First-principles data

the aqueous equilibrium [Y(C6H4O2)(H2O)7]⁺ ⇌ [Y(C6H4O2)(OH)(H2O)5] + H2O + H⁺, ligand, in any protonation state: catecholate by r2SCAN-D4/SMD//B3LYP-D4 with no outer waters and a literature proton hydration energy (remark: the same calculation in ωB97M-V/SMD missed its lab check; the method's mean absolute error on like measurements is 4.0 log units) -> acid dissociation constant (pKa) at 25 °C 8.6
dissociation of aqueous [Ca(C6H6O7)(H2O)5] into H⁺ and [Ca(C6H5O7)(H2O)5]⁻, ligand, in any protonation state: citrate by PBE0-D3(BJ)/SMD//B3LYP-D4 with 12 explicit outer waters (remark: the same calculation in ωB97M-V/SMD missed its lab check; the method's mean absolute error on like measurements is 2.2 log units) -> acid dissociation constant (pKa) at 25 °C 4.0
loss of H⁺ from [Co(NO3)(H2O)5]²⁺ to form [Co(NO3)(OH)(H2O)4]⁺ in aqueous solution, ligand, in any protonation state: nitrate by ωB97M-V/C-PCM//B3LYP-D4 with no outer waters and a literature proton hydration energy (remark: the same calculation in ωB97M-V/SMD missed its lab check; a closed shell was kept, though an open one is lower) -> acid dissociation constant (pKa) at 25 °C -9.1
the aqueous equilibrium [Mn(C2H7O7P2)(H2O)4]⁺ ⇌ [Mn(C2H6O7P2)(H2O)4] + H⁺, ligand, in any protonation state: 1-hydroxyethane-1,1-diphosphonate by LC-ωPBE-D3(BJ)/SMD//B3LYP-D4 with no outer waters and a literature proton hydration energy (remark: the same calculation in ωB97M-V/SMD missed its lab check; the method's mean absolute error on like measurements is 4.1 log units) -> acid dissociation constant (pKa) at 25 °C -0.4
the aqueous equilibrium [Pb(C6H5O2)(H2O)2]⁺ ⇌ [Pb(C6H4O2)(H2O)2] + H⁺, ligand, in any protonation state: catecholate by LC-ωPBE-D3(BJ)/SMD//B3LYP-D4 with no outer waters and a literature proton hydration energy (remark: the same calculation in ωB97M-V/SMD missed its lab check; the method's mean absolute error on like measurements is 4.1 log units) -> acid dissociation constant (pKa) at 25 °C 5.6
aqueous-phase deprotonation [Au(C2HO4)(H2O)3]²⁺ → [Au(C2O4)(H2O)2]⁺ + H⁺ + H2O, ligand, in any protonation state: oxalate by PBE0-D3(BJ)/SMD//B3LYP-D4 with no outer waters and a literature proton hydration energy (remark: the same calculation in ωB97M-V/SMD missed its lab check; the method's mean absolute error on like measurements is 4.1 log units) -> acid dissociation constant (pKa) at 25 °C -19.0
reaction [Co(C4H4O6)(H2O)4]⁺ ⇌ [Co(C4H3O6)(H2O)3] + H2O + H⁺ in aqueous solution, ligand, in any protonation state: L-tartrate by PBE0-D3(BJ)/SMD//B3LYP-D4 with no outer waters and a literature proton hydration energy (remark: the same calculation in ωB97M-V/SMD missed its lab check; the method's mean absolute error on like measurements is 4.1 log units) -> acid dissociation constant (pKa) at 25 °C -1.6
dissociation of [Ru(C2H3N3)2(H2O)4]³⁺ into [Ru(C2H3N3)2(OH)(H2O)3]²⁺ and H⁺ in water, ligand, in any protonation state: 1,2,4-triazole by ωB97M-V/SMD//B3LYP-D4 with no outer waters and a literature proton hydration energy (remark: this method missed its lab check; the method's mean absolute error on like measurements is 4.1 log units) -> acid dissociation constant (pKa) at 25 °C -5.1, ΔrG⦵(25 °C) -29.2 kJ mol⁻¹
dissociation step [Bi(C6H4O2)(H2O)3]⁺ = [Bi(C6H4O2)(OH)(H2O)2] + H⁺ (aqueous), ligand, in any protonation state: catecholate by ωB97M-V/C-PCM//B3LYP-D4 with no outer waters and a literature proton hydration energy (remark: the same calculation in ωB97M-V/SMD missed its lab check) -> acid dissociation constant (pKa) at 25 °C -2.8
dissociation of aqueous [Ge(H2PO4)2(OH)2(H2O)] into H⁺ and [Ge(H2PO4)2(OH)3]⁻, ligand, in any protonation state: phosphate by ωB97M-V/C-PCM//B3LYP-D4 with no outer waters and a literature proton hydration energy (remark: the same calculation in ωB97M-V/SMD missed its lab check) -> acid dissociation constant (pKa) at 25 °C -7.2
dissociation of aqueous [MoOF(OH)2(H2O)2] into H⁺ and [MoOF(OH)3(H2O)]⁻ by PBE0-D3(BJ)/SMD//B3LYP-D4 with no outer waters and a literature proton hydration energy (remark: the same calculation in ωB97M-V/SMD missed its lab check; the method's mean absolute error on like measurements is 4.1 log units) -> acid dissociation constant (pKa) at 25 °C 4.5
formation of [Cd(C2H4O7P2)(H2O)4]²⁻(aq) and H⁺(aq) from [Cd(C2H5O7P2)(H2O)4]⁻(aq), ligand, in any protonation state: 1-hydroxyethane-1,1-diphosphonate by PBE0-D3(BJ)/SMD//B3LYP-D4 with no outer waters and a literature proton hydration energy (remark: the same calculation in ωB97M-V/SMD missed its lab check; the method's mean absolute error on like measurements is 4.1 log units) -> acid dissociation constant (pKa) at 25 °C 12.7
solution equilibrium C4H6O5 ⇄ C4H5O5⁻ + H⁺ (solvent: water), ligand, in any protonation state: L-malate by ωB97M-V/C-PCM//B3LYP-D4 with no outer waters and a literature proton hydration energy (remark: the same calculation in ωB97M-V/SMD missed its lab check) -> acid dissociation constant (pKa) at 25 °C 4.6
aqueous equilibrium [Ba(C6H5O7)(H2O)5]⁻ + 2 H2O ⇌ [Ba(C6H5O7)(OH)(H2O)6]²⁻ + H⁺, ligand, in any protonation state: citrate by ωB97M-V/C-PCM//B3LYP-D4 with no outer waters and a literature proton hydration energy (remark: the same calculation in ωB97M-V/SMD missed its lab check) -> acid dissociation constant (pKa) at 25 °C 17.9
formation of [Sn(C6H4O2)(OH)]⁻ from aqueous [Sn(C6H4O2)(H2O)2] with release of H2O and H⁺, ligand, in any protonation state: catecholate by PBE0-D3(BJ)/SMD//B3LYP-D4 with no outer waters and a literature proton hydration energy (remark: the same calculation in ωB97M-V/SMD missed its lab check; the method's mean absolute error on like measurements is 4.1 log units) -> acid dissociation constant (pKa) at 25 °C 6.6
the aqueous equilibrium [Bi(C2H3O2)(H2O)6]²⁺ ⇌ [Bi(C2H3O2)(OH)(H2O)4]⁺ + H2O + H⁺, ligand, in any protonation state: acetate by DLPNO-CCSD(T)/CBS//B3LYP-D4 plus ωB97M-V/SMD solvation with no outer waters and a literature proton hydration energy (remark: the same calculation in ωB97M-V/SMD missed its lab check; the method's mean absolute error on like measurements is 4.4 log units) -> acid dissociation constant (pKa) at 25 °C 0.1